DFT results

formula  case  functional  remark  d33,f along the film normal [pm/V]
polar orthorhombic (Pca21) HfO2 with Nd on 6.25% of the cation sites and compensating vacancies on 1.56% of the O sites  (001) film at 0% biaxial strain, one quasi-random Hf30Nd2O63 cell, single domain, axis 1 the long one and 3 along the polarization as counted from fluorite  DFT (LDA)  not checked against measurements  -4.19
polar orthorhombic (Pca21) HfO2 with Lu on 6.25% of the cation sites and compensating vacancies on 1.56% of the O sites  (111)-oriented film, ε = +2% (biaxial), one Hf30Lu2O63 special quasirandom structure, monodomain, x1 along the long cell axis, x3 along P referenced to fluorite  r²SCAN+rVV10  not checked against measurements  0.01